Simulation summary

BiInCdSe in R3m, rhombohedral by PET-OMat-S (machine-learned potential) → volume 35.3 Å3/atom
Mg2YGe2 in I4/mmm by r2SCAN meta-GGA → N(E) within ~0.4 eV of E_F 0.384 states/eV per atom
SrLiCuO2 in Imma, 1 + 1 superlattice by rSCAN (remark: doubtful: it includes the strain energy of another functional's geometry) → heat of formation -1.89 eV per atom
Cu2Gd in Imma, orthorhombic by PET-OMat-S (machine-learned potential) → heat of formation -0.26 eV per atom
Cd2SrBaSb4 in P4/nmm, tetragonal, 2:2 superlattice by PET-OMAD-S (machine-learned potential) → heat of formation -0.60 eV per atom
GaTi2Sc2Ge in P4/nmm, tetragonal, 2:2 superlattice by r2SCAN meta-GGA → density 4.827 g/cm^3, ⟨d_NN⟩ 2.775 Å, a 3.919 Å, c 14.69 Å, mean nearest-neighbour (NN) distance of germanium for a coordination number of 9 2.800 Å, mean nearest-neighbour (NN) distance of gallium for a coordination number of 9 2.805 Å
Al2PtCuCo in Pmm2, orthorhombic, 1:1 superlattice by PET-OMat-S (machine-learned potential) → volume 13.4 Å3/atom
AuPt8NiRu2 in Pmm2, orthorhombic, 2:2 superlattice by GGA-PBEsol → volume 14.6 Å3/atom
Ga2Mg2S5, isolated sheet, bilayer, parallel stacking, S above subsurface S by HSE06+D3 → theoretical E_g^dir 2.470 eV, adhesion energy between the two layers 0.212 J/m²
cobalt monoselenide (CoSe), isolated sheet, 2L, parallel orientation, Se eclipsing Se by HSE06 hybrid DFT → work function 4.60 eV
VSr2O3 in P-3m1, trigonal by GGA-PBEsol (remark: not the ground state) → heat of formation -2.32 eV per atom
CrHfZrSe in Pmma, orthorhombic, 2:2 superlattice by r2SCAN meta-GGA → theoretical bandgap 0.00 eV
V4C2SnGe in P-3m1, trigonal, 2:2 superlattice by GGA-PBEsol → Debye temperature from elastic constants 540.2 K
NiAs-type aluminium arsenide in P63/mmc, hexagonal by HSE06 hybrid DFT → theoretical bandgap 0.00 eV [lab value: AlAs (cubic, F-43m): band gap = 2.16 eV (indirect)]
AuCO3 in R-3c, rhombohedral by GGA-PBEsol → heat of formation -0.64 eV per atom
Ru2TiTa in Pccm, orthorhombic, 2:2 superlattice by PET-MAD-S 1.6 (machine-learned potential) → bulk modulus B_0 169 GPa